Computed values

Nb6C2N (P312) was studied in MACE-MPA-0 (machine-learned potential), where its shear modulus (Hill average) equals 77.64 GPa, its Young's modulus (Hill average) equals 211.0 GPa, its highest zone-centre vibration of the computed cell equals 558.1 cm⁻¹, its energy of mixing from Nb2N and Nb2C in the P-31m structure equals 22.18 meV/atom, its Poisson's ratio (Hill average) equals 0.359 and its longitudinal speed of sound in a polycrystal equals 6.715 km/s. Within PBEsol, tetragonal LuInOSe$_{2}$ (No. 129) is found to have a formation energy of -1.73 eV/atom.